Task: estimate the PET-OMAD-S (machine-learned potential) result for ordered Hg0.4Zn0.6S (R3m, #160).
Answer: elastic stiffness constant C44 22.17 GPa, Poisson's ratio ν_H in the Hill approximation 0.337, polycrystalline longitudinal sound velocity 4.125 km s⁻¹, polycrystalline shear wave velocity 2.045 km s⁻¹ and θ_D from elastic constants 245.8 K

Q: What does r²SCAN give for rubidium aluminum phosphide (RbAlP) (C2/m, #12) (+0.8% uniaxial deformation along [010])?
A: The hole conductivity effective mass (directional harmonic mean) is 0.475 m_0, the energy relative to the unstrained structure is 0.341 meV atom⁻¹ and the σ_uniaxial (tensile > 0) is 0.540 GPa.

Q: What does PBEsol give for CsLuCl2Br2 (R3m)?
A: The hole conductivity effective mass (directional harmonic mean) is 1.538 m_0.

Task: estimate the MACE-MPA-0 (machine-learned potential) result for YHfPt2 (P4/mmm).
Answer: compression modulus 120 GPa

Task: estimate the vdW-DF-C09 result for magnesium telluride (MgTe) (P4_2/mnm, #136) (-0.5% uniaxial deformation along [100]).
Answer: computed electronic band gap 2.50 eV
In experiments on unstrained MgTe (phase not stated), the band gap is 3.49 eV.

Task: estimate the evGW@r2SCAN result for lead strontium tantalum sulfide (Pb3SrTa2S9) (P-3m1, #164).
Answer: computed electronic band gap 1.60 eV

Q: What does HSE06 give for CsGeS3 (P-1, #2) (remark: doubtful: it includes the strain energy of another functional's geometry)?
A: The formation enthalpy is -0.72 eV/atom.

Task: estimate the r²SCAN result for ScAg2O4 (I41/a) (+1% biaxial strain in the (001) plane) (remark: doubtful: the average over energy may be far from the value at the Fermi level itself, and can even change the other way).
Answer: electronic DOS in a window of about ±0.4 eV centered on the Fermi energy 0.507 states/eV per atom